First-principles data

## LiAgC2 (P-6m2), (11-20) surface, 3.8 Å film
optB88-vdW results
electron affinity (EA): 3.73 eV